Computed values

orthorhombic Pb3Cu2O5 (Immm, no. 71) by r²SCAN => mean density of states in a window of roughly ±0.2 eV centred on EF 0.230 states/eV per atom